Calculated properties

Within Boltzmann equation in PET-MAD, on a structure that the potential relaxed and DFT didn't, cubic Ba2 Br1 Sb1 (No. 227) (temperature: 300) is found to have an average κL at 300 K (MLIP, BTE) of 0.75 W m⁻¹ K⁻¹, a highest principal lattice thermal conductivity at 300 K from the Peierls–Boltzmann equation with a machine-learned force field of 0.75 W m⁻¹ K⁻¹, a Boltzmann-transport lattice thermal conductivity κl along the poorest-conducting direction at 300 K from a machine-learned force field of 0.75 W m⁻¹ K⁻¹, a κL anisotropy (max/min) at 300 K from the phonon BTE with an ML potential of 1.00, a Tr(κL)/3 of the isotope-pure crystal at 300 K from the phonon Boltzmann equation with an ML interatomic potential of 0.75 W m⁻¹ K⁻¹ and a MLIP-BTE average phonon linewidth normalized by frequency at 300 K of 4.70 %. Within Boltzmann equation in PET-MAD, on a structure that the potential relaxed and DFT didn't, monoclinic Cu2 Hg1 O2 (No. 12) (temperature: 300) is found to have an average κL at 300 K (MLIP, BTE) of 2.25 W m⁻¹ K⁻¹, a highest principal lattice thermal conductivity at 300 K from the Peierls–Boltzmann equation with a machine-learned force field of 3.83 W m⁻¹ K⁻¹, a Boltzmann-transport lattice thermal conductivity κl along the poorest-conducting direction at 300 K from a machine-learned force field of 0.59 W m⁻¹ K⁻¹, a κL anisotropy (max/min) at 300 K from the phonon BTE with an ML potential of 6.46, a Tr(κL)/3 of the isotope-pure crystal at 300 K from the phonon Boltzmann equation with an ML interatomic potential of 2.27 W m⁻¹ K⁻¹ and a MLIP-BTE average phonon linewidth normalized by frequency at 300 K of 3.74 %. tetragonal Cu2 Hg1 O4 (No. 88) (temperature: 300) was studied in Boltzmann equation in PET-MAD, on a structure that the potential relaxed and DFT didn't, where its average κL at 300 K (MLIP, BTE) equals 4.77 W m⁻¹ K⁻¹, its highest principal lattice thermal conductivity at 300 K from the Peierls–Boltzmann equation with a machine-learned force field equals 5.11 W m⁻¹ K⁻¹, its Boltzmann-transport lattice thermal conductivity κl along the poorest-conducting direction at 300 K from a machine-learned force field equals 4.59 W m⁻¹ K⁻¹, its κL anisotropy (max/min) at 300 K from the phonon BTE with an ML potential equals 1.11, its Tr(κL)/3 of the isotope-pure crystal at 300 K from the phonon Boltzmann equation with an ML interatomic potential equals 4.79 W m⁻¹ K⁻¹ and its MLIP-BTE average phonon linewidth normalized by frequency at 300 K equals 2.04 %. Within Boltzmann equation in PET-OMat, on a structure that the potential relaxed and DFT didn't, triclinic Ba2 Cu1 O6 Te1 (No. 2) (temperature: 300) is found to have an average κL at 300 K (MLIP, BTE) of 0.99 W m⁻¹ K⁻¹, a highest principal lattice thermal conductivity at 300 K from the Peierls–Boltzmann equation with a machine-learned force field of 1.14 W m⁻¹ K⁻¹, a Boltzmann-transport lattice thermal conductivity κl along the poorest-conducting direction at 300 K from a machine-learned force field of 0.81 W m⁻¹ K⁻¹, a κL anisotropy (max/min) at 300 K from the phonon BTE with an ML potential of 1.41, a Tr(κL)/3 of the isotope-pure crystal at 300 K from the phonon Boltzmann equation with an ML interatomic potential of 0.99 W m⁻¹ K⁻¹ and a MLIP-BTE average phonon linewidth normalized by frequency at 300 K of 5.76 %. orthorhombic Ir1 P1 Sn1 (No. 31) (temperature: 300) was studied in Boltzmann equation in PET-MAD, on a structure that the potential relaxed and DFT didn't, where its average κL at 300 K (MLIP, BTE) equals 16.17 W m⁻¹ K⁻¹, its highest principal lattice thermal conductivity at 300 K from the Peierls–Boltzmann equation with a machine-learned force field equals 18.34 W m⁻¹ K⁻¹, its Boltzmann-transport lattice thermal conductivity κl along the poorest-conducting direction at 300 K from a machine-learned force field equals 14.35 W m⁻¹ K⁻¹, its κL anisotropy (max/min) at 300 K from the phonon BTE with an ML potential equals 1.28, its Tr(κL)/3 of the isotope-pure crystal at 300 K from the phonon Boltzmann equation with an ML interatomic potential equals 17.08 W m⁻¹ K⁻¹ and its MLIP-BTE average phonon linewidth normalized by frequency at 300 K equals 0.56 %. Within Boltzmann equation in PET-MAD, on a structure that the potential relaxed and DFT didn't, orthorhombic B6 Ge1 Na1 (No. 64) (temperature: 300) is found to have an average κL at 300 K (MLIP, BTE) of 16.46 W m⁻¹ K⁻¹, a Tr(κL)/3 of the isotope-pure crystal at 300 K from the phonon Boltzmann equation with an ML interatomic potential of 18.22 W m⁻¹ K⁻¹, a MLIP-BTE average phonon linewidth normalized by frequency at 300 K of 2.01 %, a MLIP-BTE fraction of phonon thermal conductivity arising from intermode tunneling at 300 K of 2.12 %, a fraction of the scattering of heat-carrying phonons arising from four-phonon (4ph) processes at 300 K in a Boltzmann transport calculation with a machine learning interatomic potential (MLIP) of 3.3 % and a Λ50 at 300 K (phonon BTE, MLIP) of 180.4 nm. orthorhombic Ba1 Cr2 O6 V1 (No. 36) (temperature: 300) was studied in Boltzmann equation in PET-OMat, on a structure that the potential relaxed and DFT didn't (remark: without scattering by spins), where its average κL at 300 K (MLIP, BTE) equals 6.31 W m⁻¹ K⁻¹, its highest principal lattice thermal conductivity at 300 K from the Peierls–Boltzmann equation with a machine-learned force field equals 8.62 W m⁻¹ K⁻¹, its Boltzmann-transport lattice thermal conductivity κl along the poorest-conducting direction at 300 K from a machine-learned force field equals 2.69 W m⁻¹ K⁻¹, its κL anisotropy (max/min) at 300 K from the phonon BTE with an ML potential equals 3.21, its Tr(κL)/3 of the isotope-pure crystal at 300 K from the phonon Boltzmann equation with an ML interatomic potential equals 6.35 W m⁻¹ K⁻¹ and its phonon thermal conductivity along a at 300 K from the BTE with MLIP force constants equals 8.62 W m⁻¹ K⁻¹. BeSi2O5 (Aem2) (temperature: 300) was studied in Boltzmann equation in PET-MAD, on a structure that the potential relaxed and DFT didn't, where its average κL at 300 K (MLIP, BTE) equals 10.33 W m⁻¹ K⁻¹, its highest principal lattice thermal conductivity at 300 K from the Peierls–Boltzmann equation with a machine-learned force field equals 11.98 W m⁻¹ K⁻¹, its Boltzmann-transport lattice thermal conductivity κl along the poorest-conducting direction at 300 K from a machine-learned force field equals 7.76 W m⁻¹ K⁻¹, its κL anisotropy (max/min) at 300 K from the phonon BTE with an ML potential equals 1.54, its Tr(κL)/3 of the isotope-pure crystal at 300 K from the phonon Boltzmann equation with an ML interatomic potential equals 10.36 W m⁻¹ K⁻¹ and its MLIP-BTE average phonon linewidth normalized by frequency at 300 K equals 1.54 %.